{"formula": "ordered Mg₀.₇₅Cd₀.₂₅Te", "sg": "P4̄3m, no. 215", "case": "Ta replacing Mg, ordered phase of the alloy", "xc": "r2SCAN+rVV10", "Q_Bader(Ta), q = +3 [e]": 1.56, "Q_Bader(Ta), q = +2 [e]": 1.44, "Q_Bader(Ta), q = +1 [e]": 1.27, "Q_Bader(Ta), q = 0 [e]": 1.03, "Q_Bader(Ta), q = -1 [e]": 1.12}